First-principles data

[a collision-limit estimate on ωB97M-V//PBE0-D3(BJ)] gas-phase reaction AsMe2F → AsMe2 + F (remark: not checked against measurements): log10 of an upper bound on the high-pressure rate constant in s⁻¹ at 200 °C = -33.0, log10 of an upper bound on the high-pressure rate constant in s⁻¹ at 300 °C = -24.3, log10 of an upper bound on the high-pressure rate constant in s⁻¹ at 400 °C = -18.2
[HSE06 on r²SCAN+rVV10 geometries] polar Pca2₁ phase of ZrO2 with 6.25 cat.% Y and compensating vacancies on 1.56% of O sites, (001) film at -2% biaxial strain, one quasi-random Zr30Y2O63 cell, uniform polarization reversal through the tetragonal structure: theoretical Eg (at the transition state) = 5.15 eV
[ωB97M-V//ωB97X-D3(BJ)] gas-phase dissociation CoCp(CO)(PH3)⁻ → Co(CO)(PH3)⁻ + Cp (remark: not checked against measurements; the double hybrid and the other functionals disagree; spin-contaminated; a ground state's spin is unsure; a structure keeps a stray imaginary mode): dissociation energy (T = 0 K) = 3.54 eV
[HSE06 on r²SCAN geometries] amorphous In-Zn oxide (In:Zn = 1:2), O atom (bonded to 1 In and 2 Zn; to 2 In and 2 Zn without the defect; 2.76 Å from the defect) at an O vacancy (charge +2; the missing O was bonded to 3 In and 2 Zn; nearest metals Zn at 2.2 Å, In at 2.4 Å, In at 2.4 Å, Zn at 2.4 Å and In at 2.6 Å) (remark: such values missed their lab check; a learned potential made the glass): ¹⁷O quadrupole coupling C_Q (eQV_zz/h) = -2.82 MHz